DFT results

HSE06 on r2SCAN geometries run on low-density amorphous InGaZnO₄ (4.75 g/cm³), hydroxyl's H at interstitial H (charge -1; with two electrons trapped on metals) (remark: such values missed their lab check, which had only other elements; a learned potential made the glass; some sites may ionize in a larger cell; some sites include a lasting rearrangement of the glass; most sites are probably less stable than at charge +1) finished: size of the quadrupole coupling C_Q of ²H (mean over the 5 sites where its O is bonded to 1 In, 1 Ga and 1 Zn) = 0.285 MHz, absolute ²H quadrupole coupling constant C_Q, averaged over the 6 sites where the attached O is coordinated by 1 In and 1 Zn = 0.258 MHz, absolute ²H quadrupole coupling constant C_Q, averaged over the 3 sites where the attached O is coordinated by 1 In and 2 Zn = 0.290 MHz